Calculations on a regular Si-Si bond near the interface of SiO2 on Si(001) (model 2) (1.9 Å into the Si from interface 1, total charge 0, reaction: Si-Si + NH3 → Si-NH2 + H-Si) with r2SCAN+rVV10 + transition-state theory with a kT/h prefactor (remark: one path at one site in one model; an end point may not be fully relaxed; more than one step, with one saddle converged; not checked against measurements) yield a log10 of the zero-point-corrected reverse rate per second (at 125 °C) of -11.0 and a log10 of the zero-point-corrected reverse rate per second (at 400 °C) of -1.0.